* SrPb3Ge2Se8 (C2): PET-OMAD-S (machine-learned potential) polycrystalline transverse sound velocity 1.340 km s⁻¹, Debye characteristic temperature from elastic data 147.6 K
* Sc3SnO (P4/mbm), (100) surface plane, d_slab = 6.2 Å: optB88-vdW (remark: doubtful: it includes the strain energy of another functional's geometry) surface energy per unit area 1.47 J/m2
* Ni2Zn3Sn2 (P63/mmc), V_Ni (q = 0) (8-fold site), pure-element reservoirs, 42-atom supercell: DFT-LDA (remark: doubtful: it includes the strain energy of another functional's geometry) formation energy 1.27 eV
* BaIr2As2 (I4/mmm), (100) surface, 6.1 Å film: r2SCAN+rVV10+SOC electron work function 3.95 eV
* CoCu8 (I4/mmm), (101) surface, 9.7 Å film: DFT (r2SCAN) computed E_gap 0.00 eV
* Ru2Ir3Co2 (C2/m), (100) surface, 4.3 Å film: DFT (PBEsol) surface energy per unit area 2.82 J/m2
* RbLi2InCl6 (R-3): DFT (PBEsol) (remark: doubtful) mh* (harmonic average over directions) 1.577 m_e
* Hf2RhAu3 (P4mm), (110) surface, 9.8 Å film: HISS computed E_gap 0.00 eV